{"formula": "fluorine-modified monoclinic HfO2(-111) (formerly bare, O substituted by 2 F, 0.8 per nm²)", "case": "recoil ejection of HfF from the surface, HfF with its shared ligands kicked outward normal to the surface, its Hf bonded to 6 surface O atoms and its F atoms making 2 bonds to surface Hf, Hf 1.59 Å under the uppermost atom, 1.31 nm², 0 K", "xc": "RPBE on r²SCAN geometries", "remark": "not checked against measurements", "energy to remove a neutral HfF fragment to infinity without any relaxation [eV]": 17.39}
{"formula": "hydroxylated α-cristobalite SiO2(101) (single silanols, 4.9 OH/nm²)", "case": "Co atom (in C8H17CoN2; bonded to 2 N, and to 2 O of the surface) of the adsorbed product of the step O-H* + Co(iPr-amd)2 → O-Co(iPr-amd)* + HiPr-amd (iPr-amd = N,N'-diisopropylacetamidinato), coverage 0.61 × 10¹⁴ cm⁻²", "xc": "r²SCAN+rVV10", "remark": "the product may have lower forms", "minimum bond distance r_min(Co–N) [Å]": 2.00, "length of the longest cobalt–nitrogen bond [Å]": 2.03, "minimum Co–O bond distance to the substrate [Å]": 1.86, "length of the longest bond from cobalt to surface oxygen [Å]": 2.19, "height relative to the topmost heavy atom of the surface before adsorption [Å]": 0.8}